Calculated properties

a-SiO2 terminated by OH at an areal density of 4.1 nm⁻², band of the Si-Cl stretch of Cl bonded to Si (one mode per cell) at the reacting site after the step O-H* + SiMe3Cl → O-SiMe2Cl* + CH4, 1.5 nm² cell by DFT-PBEsol (remark: such values missed their lab check in r2SCAN+rVV10; one small patch, and a learned potential made the glass; the product may have lower forms; less sure, as it couples to atoms that were held) → band position (harmonic approximation) 451 cm-1